r2SCAN+rVV10 run on H_ad on free-standing ML GaS (remark: the same atoms are lower as another defect; such values missed their lab check) finished: E(+/-) - E_VBM = 1.80 eV, E_CBM - E(+/-) = 1.01 eV, (+1/-1) transition level referenced to vacuum = -4.69 eV